First-principles data

[rev-vdW-DF2 on r²SCAN+rVV10 geometries] a-SiO2, reaction Si-O + HF → Si-F + H-O of one molecule with one Si-O bond, representative scissile bond of 1.63 Å, attacked Si center 4-fold coordinated by O, departing O 2-fold by Si with a bond angle of 126° (remark: not checked against measurements; a learned potential made the glass): energy of the unreacted molecule adjacent to the bond vs. the isolated molecule and guest-free glass = -0.38 eV
[r²SCAN on r²SCAN+rVV10 geometries] adsorbate-free Co(0001), C atom (in C2H6Si; bonded to 3 H and Si; one of 2 alike) of the adsorbed product of the step SiMe3* → SiMe2* + Me* (earlier: SiMe3(NMe2) dissociates at its bond to NMe2), at a coverage of 1.19/nm² (remark: the product may have lower forms): ground-state Bader charge of C = -0.66 e, Bader atomic charge q(C) in the core-hole final state, hole charge counted = -1.37 e, adsorbate Bader electron gain in the core-hole state (overstates charge transfer) = 0.82